Calculated properties

Ni3PdPt4Sn4 (Cm, no. 8) was studied in DFT-r2SCAN, where its mean distance from Pd to its 11 nearest neighbours equals 2.873 Å and its mean distance from Ni to its 11 nearest neighbours equals 2.844 Å.
Y4Pt6ZnPdCd4 (Cm, no. 8) was studied in DFT-r2SCAN, where its mean distance from Pd to its 11 nearest neighbours equals 2.932 Å and its mean distance from Zn to its 11 nearest neighbours equals 2.931 Å.